Simulation summary

We ran DFT (r2SCAN) on Zr5Fe4Co [P4/mmm] and found that its formation energy is -0.09 eV per atom.
When ZrTi₂Co₂ [I4/mmm] is calculated with DFT (r2SCAN), the formation energy is -0.16 eV per atom.
When Sc₅Co₄Si₁₀ [P4/mbm] is calculated with DFT (r2SCAN), the formation energy is -0.69 eV per atom.
When TcH2Br6 [C2/c] is calculated with r2SCAN+rVV10, the formation energy is -0.42 eV per atom.